Simulation summary

[r2SCAN meta-GGA] SrCaY4O8 (space group Amm2): average distance from Ca to its 6 nearest neighbors = 2.506 Å